compound & space group & system & functional & remark & result & expt. \\
\hline
ScVO4 & P2/c & (010) surface & band alignment in G0W0 (on r²SCAN's bands) & - & G₀W₀ ionisation potential (IP) 8.63 eV; electron affinity from one-shot GW 5.21 eV & - \\
AlSbO$_{4}$ & I4$_{1}$md, tetragonal & (100) slab & band alignment in G0W0 (on r²SCAN's bands) & - & G₀W₀ ionisation potential (IP) 9.84 eV; EA (G0W0, most stable surface) 5.42 eV & - \\
Hg(UO$_{2}$)$_{2}$(SeO$_{4}$)$_{3}$ & P$\bar{1}$, triclinic & (001) slab & band alignment in G0W0 (on r²SCAN's bands) & from the mean of two faces 0.6 eV apart & G₀W₀ ionisation potential (IP) 9.37 eV; electron affinity from one-shot GW 4.16 eV & - \\
K$_{2}$Zn$_{21}$Se$_{22}$ & P$\bar{4}$m2, tetragonal & (001) slab & band alignment in G0W0 (on r²SCAN's bands) & - & G₀W₀ ionisation potential (IP) 2.68 eV; electron affinity from one-shot GW -0.05 eV & - \\
KYO$_{2}$ & R$\bar{3}$m, rhombohedral & (0001) slab & band alignment in G0W0 (on r²SCAN's bands) & - & G₀W₀ ionisation potential (IP) 2.99 eV; electron affinity from one-shot GW -3.56 eV & - \\
α-PbO2-type GeO$_{2}$ & - & (021) slab & band alignment in G0W0 (on r²SCAN's bands) & about 0.6 eV less on a face of like energy & G₀W₀ ionisation potential (IP) 10.20 eV; EA (G0W0, most stable surface) 5.48 eV & - \\
Sn(SO$_{4}$)F$_{2}$ & P4/n, tetragonal & (001) slab & band alignment in G0W0 (on r²SCAN's bands) & - & G₀W₀ ionisation potential (IP) 12.55 eV; EA (G0W0, most stable surface) 3.96 eV & - \\
Hg$_{3}$Cd$_{4}$O$_{6}$(OH)Cl & P2$_{1}$/c, monoclinic & (001) slab & band alignment in G0W0 (on r²SCAN's bands) & the crystal distorts in a learned potential & G₀W₀ ionisation potential (IP) 7.46 eV; EA (G0W0, most stable surface) 5.05 eV & - \\
InGa$_{2}$AlO$_{6}$ & Pna2$_{1}$, orthorhombic & (010) slab & band alignment in G0W0 (on r²SCAN's bands) & - & G₀W₀ ionisation potential (IP) 9.24 eV; EA (G0W0, most stable surface) 4.25 eV & - \\
α-BiTaO$_{4}$ & - & (010) slab & G0W0@r²SCAN, with the vacuum from r²SCAN & - & G₀W₀ ionisation potential (IP) 6.14 eV; electron affinity from one-shot GW 1.52 eV & - \\
Ga$_{2}$O$_{3}$ & P$\bar{3}$m1, trigonal & (0001) slab & band alignment in G0W0 (on r²SCAN's bands) & - & G₀W₀ ionisation potential (IP) 9.99 eV; EA (G0W0, most stable surface) 6.88 eV & Ga2O3 (β): electron affinity 4 eV (bulk) \\
CaCdP$_{2}$S$_{6}$ & C2, monoclinic & (001) slab & band alignment in G0W0 (on r²SCAN's bands) & - & G₀W₀ ionisation potential (IP) 7.81 eV; EA (G0W0, most stable surface) 3.70 eV & - \\